Compound  Theory  Remark  Result
germanium diiodide/molybdenum trioxide bilayer  HSE06 with r2SCAN's spin-orbit shift  unreliable, as it has next to no gap  calculated band gap of MoO3 3.04 eV; calculated band gap of GeI2 2.66 eV
indium monoselenide/In2Se3-tet bilayer  HSE06 with r2SCAN's spin-orbit shift  -  calculated band gap of In2Se3-tet 1.50 eV; calculated band gap of InSe 2.39 eV
HfSe2 on Mo0.5W0.5Te2  HSE06 with r2SCAN's spin-orbit shift  -  calculated band gap of Mo0.5W0.5Te2 1.29 eV; calculated band gap of HfSe2 1.13 eV
molybdenum diselenide/MoSi2N4 bilayer  HSE06 with r2SCAN's spin-orbit shift  -  calculated band gap of MoSi2N4 2.40 eV; calculated band gap of MoSe2 1.79 eV
tellurium dioxide/germanium monosulfide bilayer  HSE06 with r2SCAN's spin-orbit shift  -  calculated band gap of GeS 2.38 eV; calculated band gap of TeO2 3.67 eV
MoTeSe/platinum diselenide bilayer  HSE06 with r2SCAN's spin-orbit shift  -  calculated band gap of PtSe2 1.74 eV; calculated band gap of MoTeSe 1.59 eV
hafnium disulfide/ZrSeS bilayer  HSE06 with r2SCAN's spin-orbit shift  -  calculated band gap of ZrSeS 1.38 eV; calculated band gap of HfS2 2.01 eV
tin diselenide/tungsten diselenide bilayer  HSE06 with r2SCAN's spin-orbit shift  -  calculated band gap of WSe2 1.72 eV; calculated band gap of SnSe2 1.45 eV
bismuth telluride/germanium monohydride bilayer  HSE06 with r2SCAN's spin-orbit shift  -  calculated band gap of GeH 1.95 eV
WSSe on WTeSe  HSE06 with r2SCAN's spin-orbit shift  -  calculated band gap of WTeSe 1.49 eV; calculated band gap of WSSe 1.90 eV
molybdenum trioxide/hafnium nitride chloride bilayer  HSE06 with r2SCAN's spin-orbit shift  unreliable, as it has next to no gap  calculated band gap of HfNCl 3.37 eV; calculated band gap of MoO3 3.04 eV
PtTe2 on PtS2  HSE06 with r2SCAN's spin-orbit shift  -  calculated band gap of PtS2 2.62 eV; calculated band gap of PtTe2 0.646 eV
WTeS/PtSeTe bilayer  HSE06 with r2SCAN's spin-orbit shift  -  calculated band gap of PtSeTe 1.13 eV; calculated band gap of WTeS 1.65 eV
PtTeS/MoTeS bilayer  HSE06 with r2SCAN's spin-orbit shift  -  calculated band gap of MoTeS 1.49 eV; calculated band gap of PtTeS 1.23 eV
In2Se3-tet/tellurium dioxide bilayer  HSE06 with r2SCAN's spin-orbit shift  -  calculated band gap of TeO2 3.67 eV; calculated band gap of In2Se3-tet 1.50 eV
ZrSSe/molybdenum ditelluride bilayer  HSE06 with r2SCAN's spin-orbit shift  unreliable, as it has next to no gap  calculated band gap of MoTe2 1.37 eV; calculated band gap of ZrSSe 1.38 eV
WSSe/tungsten diselenide bilayer  HSE06 with r2SCAN's spin-orbit shift  -  calculated band gap of WSe2 1.72 eV; calculated band gap of WSSe 1.90 eV
HfSeS/PtSeS bilayer  HSE06 with r2SCAN's spin-orbit shift  -  calculated band gap of PtSeS 2.11 eV; calculated band gap of HfSeS 1.41 eV
SiH/bismuth tellurochloride bilayer  HSE06 with r2SCAN's spin-orbit shift  unreliable, as it has next to no gap  calculated band gap of BiTeCl 1.54 eV; calculated band gap of SiH 2.91 eV
SiH/bismuth telluroiodide bilayer  HSE06 with r2SCAN's spin-orbit shift  -  calculated band gap of BiTeI 1.17 eV; calculated band gap of SiH 2.91 eV
tin diselenide/gallium selenide bilayer  HSE06 with r2SCAN's spin-orbit shift  -  calculated band gap of GaSe 2.98 eV; calculated band gap of SnSe2 1.45 eV
PtTeS/molybdenum sulfide selenide bilayer  HSE06 with r2SCAN's spin-orbit shift  -  calculated band gap of MoSeS 1.94 eV; calculated band gap of PtTeS 1.23 eV
WSSe on MoSSe  HSE06 with r2SCAN's spin-orbit shift  -  calculated band gap of MoSSe 1.94 eV; calculated band gap of WSSe 1.90 eV
zirconium disulfide/Mo0.25W0.75S2 bilayer  HSE06 with r2SCAN's spin-orbit shift  -  calculated band gap of Mo0.25W0.75S2 2.05 eV; calculated band gap of ZrS2 1.98 eV
In2Se3-down/gallium(II) sulfide bilayer  HSE06 with r2SCAN's spin-orbit shift  -  calculated band gap of GaS 3.30 eV; calculated band gap of In2Se3-down 1.50 eV
ZrSeS/molybdenum diselenide bilayer  HSE06 with r2SCAN's spin-orbit shift  -  calculated band gap of MoSe2 1.79 eV; calculated band gap of ZrSeS 1.38 eV
zirconium disulfide/palladium diselenide bilayer  HSE06 with r2SCAN's spin-orbit shift  -  calculated band gap of PdSe2 2.25 eV; calculated band gap of ZrS2 1.98 eV
In2Se3-oct/platinum diselenide bilayer  HSE06 with r2SCAN's spin-orbit shift  -  calculated band gap of PtSe2 1.74 eV; calculated band gap of In2Se3-oct 1.50 eV
Mo0.25W0.75Se2/tungsten disulfide bilayer  HSE06 with r2SCAN's spin-orbit shift  -  calculated band gap of WS2 2.04 eV; calculated band gap of Mo0.25W0.75Se2 1.74 eV
molybdenum trioxide/ZnPS3 bilayer  HSE06 with r2SCAN's spin-orbit shift  unreliable, as it has next to no gap  calculated band gap of ZnPS3 3.43 eV; calculated band gap of MoO3 3.04 eV
In2Se3-oct/WSSe bilayer  HSE06 with r2SCAN's spin-orbit shift  unreliable, as it has next to no gap  calculated band gap of WSSe 1.90 eV; calculated band gap of In2Se3-oct 1.50 eV
ZrNCl on GaS  HSE06 with r2SCAN's spin-orbit shift  -  calculated band gap of GaS 3.30 eV; calculated band gap of ZrNCl 2.88 eV